Calculated properties

compound	method	remark	result
amorphous Nb73La20Si7 oxide	r²SCAN+rVV10	a learned potential made the glass	density 4.74 g/cm³
Fe–Ta–W metallic glass (76 at.% Fe, 13 at.% Ta and 11 at.% W)	r2SCAN	a learned potential made the glass	harmonic heat capacity (500 K) 0.283 J/(g K); harmonic heat capacity (600 K) 0.285 J/(g K)